Simulation summary

optB88-vdW//rev-vdW-DF2 predicts that the dissociation of adsorbed SiH₂I into adsorbed SiH₂ and I on Mo(321) (remark: the same calculation in rev-vdW-DF2 missed its lab check; the saddle is mainly another motion than the bond's breaking) has an intrinsic activation energy of the surface step, from the adsorbed reactant of 0.12 eV.
rev-vdW-DF2 gives the reaction CH3CH2C(O)CHCHCHCH* → CH3CH2C(O)CHCHCHC* + H* on Ru(0001) (remark: this method missed its lab check) an intrinsic activation energy of the surface step, from the adsorbed reactant of 0.35 eV.
rev-vdW-DF2 predicts that the reaction cyclo[C(CH3)CH2CH2CHCH]* → MeCpH* + H* on Ir(111) (MeCpH: 1-methylcyclopentadiene) (remark: this method missed its lab check) has an intrinsic activation energy of the surface step, from the adsorbed reactant of 0.28 eV.
optB88-vdW//rev-vdW-DF2 gives CHC* → C2* + H* on Al/Ni-terminated NiAl(110) (remark: the same calculation in rev-vdW-DF2 missed its lab check) an intrinsic activation energy of the surface step, from the adsorbed reactant of 1.30 eV.
optB88-vdW//rev-vdW-DF2 gives conversion of the ring species cyclo[C(CH₃)CH₂CH₂CH₂CH₂]* to cyclo[C(CH₃)CH₂CH₂CH₂CH]* with release of H* onto Rh(211) (remark: the same calculation in rev-vdW-DF2 missed its lab check) an intrinsic activation energy of the surface step, from the adsorbed reactant of 0.03 eV.
RPBE//rev-vdW-DF2 gives the elementary step Al(CH₃CH(CH₂)CH₃)I* → AlI* + CH₃CH(CH₂)CH₃* over γ-TiAl(110) with Al termination an intrinsic activation energy of the surface step, from the adsorbed reactant of 0.43 eV.
RPBE//rev-vdW-DF2 gives the dissociation of adsorbed SiH₂(CH₃)₂ into adsorbed SiH(CH₃)₂ and H on Cu(111) (remark: the reactant is unbound in this method, so this means little) an intrinsic activation energy of the surface step, from the adsorbed reactant of 0.12 eV.
rev-vdW-DF2 predicts that dissociation of adsorbed C₂H₄ into 2 adsorbed CH₂ on the Si-terminated TaSi₂(10-12) surface (remark: this method missed its lab check; the surface itself rearranges) has an intrinsic activation energy of the surface step, from the adsorbed reactant of 0.95 eV and a saddle-point energy with respect to the gaseous reactant of -0.11 eV.